DFT results

Formula & Symmetry & System & Method & Remark & Average electron effective mass [m₀] & observed \\
\hline
Mo3WS6Se2 & Cm & at a pressure of 1.5 GPa & PBE+D3(BJ) & doubtful & 0.51 & - \\
BiLi2SbO4 & Pmma & - & PBE & - & 0.29 & - \\
GaBP2 & R3m & - & revTPSS & - & 0.31 & - \\
CdAlS2Cl & P2/m & - & r2SCAN & - & 0.28 & - \\
Ti2SnBaO6 & Pmm2 & - & LDA+U & doubtful & 0.90 & - \\
Sn2CdMgO6 & R3 & +4.5% [0001] uniaxial strain & r2SCAN & - & 0.25 & - \\
SnMgGe2N4 & Cm & at a pressure of 5 GPa & PBEsol & - & 0.56 & - \\
PbSi5C6 & P31m & - & GFN1-xTB (tight binding) & - & 0.77 & - \\
MgZn2S3 & Imm2 & - & LDA & - & 0.20 & - \\
TiO2 & P6222 & -1% biaxial strain in the (10-10) plane & PBE & - & 1.20 & unstrained TiO2 (anatase, I41/amd): electron mass 1 m_e (smallest effective mass, slightly oxygen-deficient) \\
Mg2PCl & P-6m2 & - & LDA & - & 0.26 & - \\
TiZrPtS6 & - & ultrathin sheet & r2SCAN & - & 1.15 & - \\
MoWS3Se & P3m1 & - & rev-vdW-DF2 & - & 0.74 & - \\
Ag6MgCl8 & Fm-3m & - & GFN1-xTB (tight binding) & - & 0.69 & - \\
Mg4Zn3O7 & Cm & - & PBEsol & - & 0.28 & - \\
HfZrS4 & P-3m1 & - & LDA (VWN) & - & 0.54 & - \\
NbBiLi2O6 & R3 & +1.5% uniaxial deformation along [0001], cell otherwise fixed & GLLB-SC & - & 0.71 & - \\
Sn2Pt2S7Se & Cm & +1.5% uniaxial strain along [100] & optB88-vdW & - & 0.55 & - \\
Al2YScO6 & Imm2 & - & PBEsol & - & 1.40 & - \\
Ti2SrBaO6 & Pm & +0.8% biaxial strain parallel to (100) & PBE & - & 0.62 & - \\
Ga2ScAlO6 & P1 & +0.5% biaxial strain in the (100) plane & r2SCAN & - & 0.37 & - \\
monoclinic HfO2 & - & +1.5% biaxial strain parallel to (100) & PBE & - & 1.31 & - \\
ZnGeN2 & R-3m & - & WC & - & 0.46 & - \\
LiNbO3-type MgTiO3 & R3c & - & PBEsol & - & 1.81 & - \\
Zn7S5Se2 & I-4m2 & +1.12% shear strain between [001] and [100] & PBEsol & - & 0.14 & - \\
Sb2Mn2O7 & Fd-3m & - & r2SCAN+rVV10 & not the ground state & 2.42 & - \\
Ga5AlN6 & Cm & -3.6% uniaxial strain along [010] & PBE & - & 0.19 & - \\
AlGaInAs3 & P3m1 & - & AM05 & doubtful: the gap is so narrow that the bands may be inverted & 0.03 & - \\
beta-Ge3N4 & P63/m & -1% biaxial strain parallel to (0001) & PBE & - & 0.24 & - \\
Ga3AlN4 & Pm & -2.25% biaxial strain in the (001) plane & PBE+D3(BJ) & - & 0.22 & - \\
cubic perovskite CdCsF3 & Pm-3m & under biaxial strain of +2% in the (001) plane, other dimensions fixed & r2SCAN & - & 0.43 & - \\
InLu3O6 & Pm & - & r2SCAN & - & 0.39 & - \\